First-principles data

MgTa$_2$C in R3m by rSCAN -> DOS within ~0.2 eV of E$_F$ 0.355 states/eV per atom, average electron speed at the Fermi level 3.264 10⁵ m/s